DFT results

Compound; Space group; Theory; Result
NbLi₂S₃; P1̄, No. 2; DFT-r2SCAN; larger of the average electron and hole effective masses 2.25 mₑ
LuAuO2; R-3m; DFT-r2SCAN; "high-frequency dielectric constant ε_∞ 5.45; frequency of the softest optical mode at the Brillouin-zone center 80 cm⁻¹; max. Gamma-point phonon frequency (incl. LO/TO splitting) 667 cm⁻¹"